Computed values

Compound  Symmetry  Functional  Average volume per atom [Å³/atom]
SrCuO2  Cmcm  r2SCAN+U  14.3